Compound; Space group; System; Method; Volume [Å³ per atom]
CaAlCl6; No. 225; -; PET-MAD-S 1.6 (machine-learned potential); 32.0
KAlBiH; No. 156; -; PET-OMat-S (machine-learned potential); 27.6
Zr3Ga3Al2; Pmmm; +1.5% biaxial strain in the (100) plane; r²SCAN; 18.5
Ba2ZnAl; No. 44; -0.75% biaxial strain in the (100) plane; HSE; 32.9
LiVTe2; No. 156; -; SevenNet-l3i5 (machine-learned potential); 23.8
Ti2Ta2N3; No. 139; -; GGA-PBEsol; 11.1
pseudobrookite Sc2TiO5; -; +2.4% biaxial strain in the (001) plane; r²SCAN; 13.0
Mg3Cd3S4Se2; No. 156; +1.5% biaxial strain in the (0001) plane; GGA-PBEsol; 25.2
Cr2PdSe6; P-31m; at 2 GPa; GGA-PBEsol; 18.6
CsPo; No. 55; +2% biaxial strain in the (001) plane; HSE; 50.7
CuAlTe2; No. 31; -; SevenNet-0 (machine-learned potential); 28.1
Mo6SnPb; No. 200; +1.5% biaxial strain in the (001) plane; PET-OMAD-S (machine-learned potential); 16.9
Nb5Cr; No. 65; +2% biaxial strain in the (001) plane; GGA-PBEsol; 16.8
La2Ni2SnSiP2; No. 99; -; r²SCAN; 20.9
AgCu2MnSe4; Aem2; -; MACE-MPA-0 (machine-learned potential); 23.2
MnFe5; Amm2; -; GGA-PBEsol; 9.9